* Sr2CuTiO5 (P4/mmm): DFT (PBEsol) frontier d-band width 1.24 eV, largest transfer integral within the frontier d-band manifold 0.134 eV, electronic dimensionality from the connectivity of the dominant hopping integrals 2, spread in frontier d-orbital energies εd 0.00 eV
* CuSe2O5 (C2/c): DFT (PBEsol) frontier d-band width 1.31 eV, largest transfer integral within the frontier d-band manifold 0.163 eV, electronic dimensionality from the connectivity of the dominant hopping integrals 2, spread in frontier d-orbital energies εd 0.00 eV